First-principles data

H₃OCdCl₃ (#62) by HSE06 → electronic permittivity 2.86, refractive index 1.69, birefringence 0.077, reflectance below the gap 0.066, electronic polarisability 12.1 Å³ per formula unit
Cd₂SrAs₂ (#164) by r2SCAN and r2SCAN+rVV10 → electronic permittivity 11.3, ionic permittivity 7.97, refractive index 3.36, birefringence 0.229, reflectance below the gap 0.293, electronic polarisability 23.5 Å³ per formula unit